Calculated properties

Task: estimate the HSE06+SOC result for the GaAs/Al0.4375Ga0.5625As0.0625P0.9375 heterojunction on GaAs(001).
Answer: conduction-band offset (Al0.4375Ga0.5625As0.0625P0.9375 minus GaAs) -0.0403 eV, valence-band offset (GaAs minus Al0.4375Ga0.5625As0.0625P0.9375) 0.530 eV, theoretical bandgap of GaAs 1.30 eV and theoretical bandgap of Al0.4375Ga0.5625As0.0625P0.9375 1.79 eV